Computed values

Within r²SCAN+rVV10, from the optical spectrum, Sn2Te3 (R-3m) is found to have an ωp,intra of 3.83 eV.

Within r²SCAN, from the optical spectrum, cubic Co2HfGa intermetallic (Fm-3m, #225) is found to have an ωp,intra of 3.89 eV.